First-principles data

With DFT (PBE), we obtain for a (001)-oriented LiAlO$_2$ surface (P4$_1$2$_1$2) (6.3 Å film) a specific surface energy of 1.5 J m-2.

Calculations on a neutral In vacancy in Sc3InN4 (Pmmm) (32-atom cell, from the pure elements) with DFT (PBEsol) (remark: doubtful: it includes the strain energy of another functional's geometry) yield a formation enthalpy of 4.6 eV.

With DFT (PBE), we obtain for a (11$\bar{2}$0) surface slab of Ga$_2$PSb (about 8 Å thick) a theoretical min. direct gap of 1.206 eV.

Calculations on a neutral Cl vacancy in monoclinic KO3Cl (P21/m) (40-atom cell, from the pure elements) with r2SCAN meta-GGA (remark: doubtful: it includes the strain energy of another functional's geometry) yield a formation enthalpy of 1.6 eV.